Calculated properties

Compound & Symmetry & System & Method & Remark & Result & lab value \\
\hline
zinc-blende AlP & F-43m & (110) surface, 5.8 Å film & DFT (PBEsol) & - & ionization potential (IP) 5.6 eV & - \\
thortveitite-type cadmium diarsenate & C2/m & - & PBE+D3 & - & heat of formation -1.2 eV atom⁻¹ & - \\
Si5PC2 & Cm & widely separated impurity pair & revTPSS & - & average DOS within approximately ±0.4 eV of the Fermi level 0.177 states/eV per atom & - \\
La3YAs4 & I4/mmm & Hf(Y), 1 of 4 replaced & DFT-LDA & - & cell parameter a 5.966 angstrom; c-axis length 11.89 angstrom; mean dopant-site bond length (CN = 6) 2.824 angstrom; per-atom volume change ΔV/V0 -1.360 % & - \\
WMoC & I-4m2 & (100) slab, 6.5 Å thick layer & DFT (PBE) & - & mean nearest-neighbor separation 2.079 angstrom; distance between the top and bottom atomic planes of the slab 4.615 angstrom; smallest interatomic separation 2.000 angstrom & - \\
wurtzite indium(III) antimonide & - & (11-20) slab, 7.0 Å thick layer & PBE+D3 & - & surface formation energy 0.5 J m-2 & - \\
Al6AsP2Sb3 & Cm & (010) slab, 18.6 Å thick layer & DFT (PBEsol) & - & surface formation energy 0.6 J m-2 & - \\
Cs2PdI6 & I4/mmm & (100) surface, 13.8 Å film & DFT (PBEsol) & doubtful: it includes the strain energy of another functional's geometry & surface formation energy 0.1 J m-2 & - \\
GeC & - & neutral C-on-Ge antisite in a sheet, 32-atom cell & DFT (PBE) & - & E_vac − E_CBM 3.2 eV & - \\
W3SeS5 & - & nanosheet & SevenNet-0 (machine-learned potential) & - & heat of formation -0.8 eV atom⁻¹ & - \\
InAlN2 & P3m1 & (11-20) surface, 9.9 Å film & HSE06@PBE & - & calculated lowest direct band-gap energy E_dir 2.082 eV & Al0.5In0.5N (alloy, wurtzite, P63mc): optical gap = 2.56 eV (film, sputtered on sapphire, degenerate n-type 10^20-10^21 cm-3, Burstein-Moss shifted) \\
ordered Sc0.75Al0.25N & I4/mmm & neutral Sc(Al), 32 atoms per supercell & hybrid DFT (HSE06) & - & calculated widest gap in the density of states around EF 1.266 eV; calculated energy gap between occupied and unoccupied states 1.266 eV & - \\
chalcopyrite copper gallium disulfide & - & (110) slab, 7.6 Å thick layer & revPBE & doubtful: it includes the strain energy of another functional's geometry & surface formation energy 0.3 J m-2 & - \\
NiTiO2Br2 & Pmm2 & nanosheet, 1-layer & rev-vdW-DF2 & - & mean nearest-neighbor separation 2.144 angstrom; vertical distance between the top and bottom atoms 5.355 angstrom; cell parameter a 3.376 angstrom; b-axis length 3.845 angstrom & - \\
LiLu4AlSe8 & F-43m & - & DFT (PBEsol) & - & cell parameter a 11.21 angstrom & - \\
spinel Y2CdSe4 & Fd-3m & - & HSE06@PBE & - & calculated energy band gap 1.5 eV & - \\
SnCdSeTe & R3m & neutral Sn vacancy, 28-atom cell, from the pure elements & PET-OMat-S (machine-learned potential) & - & E_form 0.7 eV & - \\
CuAu-I In0.5Al0.5As & - & Pb(Al), (001)-oriented, in-plane biaxial strain of +3%, 1 of 8 sites doped & DFT (PBE) & - & energy of substitution 1.4 eV & - \\
Cs3BrI2 & Cmmm & (100) slab, 9.4 Å thick layer & PBE0@PBE & - & calculated energy band gap 4.9 eV & - \\
Li2AuGa & F-43m & (110) surface, 8.7 Å film & DFT (PBEsol) & - & surface formation energy 0.9 J m-2 & - \\
HfRh3 & Pm-3m & (111) slab, 11.2 Å thick layer & DFT (PBEsol) & - & surface formation energy 2.4 J m-2 & - \\
Na6ZnSe4 & P63mc & - & PET-OMat-S (machine-learned potential) & - & atomic volume 25 Å³/atom & - \\
rock salt lithium iodide & - & (110) slab, 17.0 Å thick layer & PET-OMAD-S (machine-learned potential) & - & surface formation energy 0.2 J m-2 & - \\
WMoS3Se & P3m1 & neutral W(Mo), 24 atoms per supercell & GFN1-xTB (tight binding) & - & calculated widest gap in the density of states around EF 1.422 eV; calculated energy gap between occupied and unoccupied states 1.422 eV & - \\